{"formula": "Ge2SiN4", "sg": "P21/m", "case": "(010) surface, 7.5 Å film", "xc": "HSE06@PBE", "calculated minimum vertical band gap [eV]": 2.222}
{"formula": "FeScGe", "sg": "P31m, No. 157", "case": "neutral vacant germanium site (Vac_Ge) (next to 3 Fe and 6 Sc), 27-atom simulation cell", "xc": "DFT-PBEsol", "average DOS within approximately ±0.4 eV of the Fermi level [states/eV per atom]": 0.988, "spin polarisation in the vicinity of the Fermi level [%]": -42.21, "total magnetization of the cell [μB]": 16.01, "maximum local spin moment [μB]": 2.267}
{"formula": "CaB₂C₂", "sg": "I4/mcm, No. 140", "xc": "DFT (r2SCAN)", "calculated VBM–CBM gap [eV]": 0.70}
{"formula": "spinel CdGa2O4", "sg": "Fd-3m", "case": "neutral Ga vacancy, 28-atom cell", "xc": "DFT (r2SCAN)", "total magnetization of the cell [μB]": 3, "maximum local spin moment [μB]": 0.417}
{"formula": "ordered Hf₀.₂₅Ti₀.₇₅O₂", "sg": "I-42m, No. 121", "xc": "DFT-PBEsol", "enthalpy of formation [eV/atom]": -3.21}
{"formula": "beta-gallium mononitride", "xc": "HSE06@PBE", "calculated VBM–CBM gap [eV]": 3.03, "observed": "band gap 3.27 eV (zinc-blende, approximate value)"}
{"formula": "MgCaGe (110)", "sg": "F-43m, No. 216", "case": "film thickness 4.8 Å", "xc": "WC", "valence band maximum below the vacuum level [eV]": 2.81}
{"formula": "ZrTiCN (110)", "sg": "P4/mmm, No. 123", "case": "film thickness 4.5 Å", "xc": "DFT (LDA)", "average DOS within approximately ±0.2 eV of the Fermi level [states/eV per atom]": 0.372}
{"formula": "WSeS (tungsten sulfide selenide)", "sg": "P-3m1, No. 164", "xc": "r2SCAN+D3(BJ)", "lattice parameter a [Å]": 3.231, "c-axis lattice parameter [Å]": 25.49}
{"formula": "Au₄Pd (001)", "sg": "C2/m, No. 12", "case": "film thickness 6.0 Å", "xc": "revPBE", "calculated VBM–CBM gap [eV]": 0.00}
{"formula": "ordered AlAs₀.₂₅P₀.₇₅", "sg": "P-43m, No. 215", "xc": "PET-OMAD-S (machine-learned potential)", "bulk elastic modulus [GPa]": 78}
{"formula": "ordered Hf₀.₂Zr₀.₈O₂", "sg": "I4/m, No. 87", "case": "yttrium replacing hafnium (Y_Hf), 1/4 substitution", "xc": "DFT (r2SCAN)", "remark": "doubtful: it includes the strain energy of another functional's geometry", "energy of substitution [eV]": 2.18}